Simulation summary

[r²SCAN+rVV10] In3PS3 (space group Pmn21), absolute temperature 300 K: phononic part of the thermal conductivity for heat flow along the crystallographic a axis = 6.0 W/m-K, κ_lat (b axis) = 1.6 W/m-K, phonon thermal conductivity parallel to c = 2.5 W/m-K
[DFT (r2SCAN)] Ga4SnS7 (space group Pc), absolute temperature 300 K: κ_lat = 1.1 W/m-K, isotopically pure κph = 1.1 W/m-K, polycrystalline lattice thermal conductivity (100 nm grain size) = 0.79 W/m-K, lattice thermal diffusivity = 0.69 mm²/s, isochoric heat capacity per unit volume = 1.58 MJ/(m³ K), anharmonic phonon line width in % of frequency (heat-capacity-weighted average) = 3.2
[DFT (r2SCAN)] Lu2WO6 (space group P2/c), at 600 K: phononic part of the thermal conductivity for heat flow along the crystallographic a axis = 2.8 W/m-K, κ_lat (b axis) = 3.0 W/m-K, phonon thermal conductivity parallel to c = 2.7 W/m-K
[DFT (r2SCAN)] ZnPdF6 (space group R-3), absolute temperature 600 K: phononic part of the thermal conductivity for heat flow along the crystallographic a axis = 3.0 W/m-K, κ_lat (b axis) = 3.0 W/m-K, phonon thermal conductivity parallel to c = 4.2 W/m-K
[DFT (r2SCAN)] YWN3 (space group Ama2), at 300 K: κ_lat = 6.1 W/m-K, isotopically pure κph = 6.1 W/m-K, polycrystalline lattice thermal conductivity (100 nm grain size) = 3.9 W/m-K, lattice thermal diffusivity = 3.0 mm²/s, isochoric heat capacity per unit volume = 2.07 MJ/(m³ K), anharmonic phonon line width in % of frequency (heat-capacity-weighted average) = 2.2
[r²SCAN+U] SrCo3(P2O7)2 (space group P21/c), absolute temperature 600 K: phononic part of the thermal conductivity for heat flow along the crystallographic a axis = 1.8 W/m-K, κ_lat (b axis) = 1.6 W/m-K, phonon thermal conductivity parallel to c = 1.9 W/m-K
[r²SCAN+rVV10] VW3Se8 (space group P-6m2), absolute temperature 600 K: phononic part of the thermal conductivity for heat flow along the crystallographic a axis = 24 W/m-K, κ_lat (b axis) = 24 W/m-K, phonon thermal conductivity parallel to c = 0.47 W/m-K
[r²SCAN+U] Ca2SnVO6 (space group P21/c), absolute temperature 600 K: phononic part of the thermal conductivity for heat flow along the crystallographic a axis = 3.4 W/m-K, κ_lat (b axis) = 3.2 W/m-K, phonon thermal conductivity parallel to c = 3.6 W/m-K